Simulation summary

Calculations on a nanosheet of monoclinic ordered Sn0.5Ge0.5Se2 in C2/m, monoclinic (1 layer) with PBE+D3(BJ) yield an energy of cleavage of 0.4 J/m².
With r2SCAN+D3(BJ), we obtain for trigonal VSe2 in P-3m1, trigonal a lattice parameter a of 3.326 Å, a c lattice constant of 6.172 Å, a density of 5.865 g/cm³, an average distance from each atom to its closest neighbor of 2.468 Å and an average layer spacing d_avg of 6.172 Å. Experimentally, it has a = 3.359, c = 6.108 Å (octahedral coordination).
Calculations on the (110) surface plane of tetragonal ordered Ga0.5Al0.5N in P4/mmm, tetragonal (18.6 Å film) with LDA yield a VBM depth below vacuum of 4.7 eV.
With LDA, we obtain for gallium-site zinc (Zn_Ga) in trigonal In2GaAs2Sb in P3m1, trigonal (1 in 4) an energy of substitution of 0.2 eV.